{"compound": "ordered NbW0.5Mo0.5", "system": "(110) thin film, around 9 angstroms thick, outermost molybdenum swapped out for tantalum", "method": "HSE06", "E_vac − EF [eV]": 4.82}
{"compound": "(0001) Ni3Ge2 surface", "space_group": "R-3m", "system": "d_slab = 12.2 Å", "method": "vdW-DF-cx", "E_vac − EF [eV]": 4.81}
{"compound": "(10-10) Pt3HfMg2 surface", "space_group": "P-3m1", "system": "d_slab = 11.8 Å", "method": "r2SCAN+D3(BJ)-ATM", "E_vac − EF [eV]": 3.79}
{"compound": "(0001) W5Nb2 surface", "space_group": "R-3m", "system": "d_slab = 6.4 Å", "method": "r2SCAN", "E_vac − EF [eV]": 4.25}
{"compound": "(001) SrBaGe3 surface", "space_group": "Cmcm", "system": "d_slab = 4.2 Å", "method": "PBEsol", "E_vac − EF [eV]": 2.99}
{"compound": "(101) Cu4AuSc5 surface", "space_group": "P4/mmm", "system": "d_slab = 12.7 Å", "method": "r2SCAN", "E_vac − EF [eV]": 3.60}
{"compound": "(11-20) AlNi4Hf2Mg surface", "space_group": "P-3m1", "system": "d_slab = 10.3 Å", "method": "r2SCAN+rVV10", "E_vac − EF [eV]": 4.33}
{"compound": "(11-20) In3AuCo surface", "space_group": "P3m1", "system": "d_slab = 9.0 Å", "method": "r2SCAN+rVV10", "E_vac − EF [eV]": 4.49}
{"compound": "(110) Ni3CoFe surface", "space_group": "I4mm", "system": "d_slab = 5.2 Å", "method": "LDA", "E_vac − EF [eV]": 4.76}
{"compound": "RuPt2", "space_group": "I4/mmm", "system": "(001) surface, 5.8 Å film", "method": "optB88-vdW", "E_vac − EF [eV]": 5.36}
{"compound": "GaPtCoTi", "system": "(100) thin film, around 10 angstroms thick, outermost gallium swapped out for indium", "method": "HSE06", "E_vac − EF [eV]": 4.30}
{"compound": "(110) NbHf2CN2 surface", "space_group": "I4mm", "system": "d_slab = 11.2 Å", "method": "r2SCAN+SOC", "E_vac − EF [eV]": 2.75}
{"compound": "Ni3Si", "space_group": "Pm-3m", "system": "(311) surface, 7.3 Å film", "method": "PBEsol", "E_vac − EF [eV]": 4.77}
{"compound": "(110) ScSbSe surface", "space_group": "P4/nmm", "system": "d_slab = 10.7 Å", "method": "HISS", "remark": "doubtful", "E_vac − EF [eV]": 3.53}
{"compound": "FeCoPdNi", "space_group": "P4mm", "system": "(110) surface, 3.6 Å film", "method": "HSE06", "remark": "doubtful", "E_vac − EF [eV]": 4.42}
{"compound": "Rh5NiIn6", "space_group": "P2/m", "system": "(001) surface, 13.7 Å film", "method": "vdW-DF3-opt1", "remark": "doubtful: the k-mesh, or the interpolation on it, may be too coarse", "E_vac − EF [eV]": 4.79}